According to r²SCAN+rVV10 with HSE06 band edges, P63mc ZnO(10-10) on Pmc21 AlInN2(010) [wurtzite (10-10)] has a valence offset (film less substrate) of -0.613 eV and a conduction offset (film less substrate) of -0.607 eV. According to r²SCAN+rVV10, Pm-3m CsBr(100) on F-43m ZnTe(100), fit 2 has a work of separation of 0.847 J/m², a shortest distance across of 2.66 Å and an interface dipole of -0.711 eV.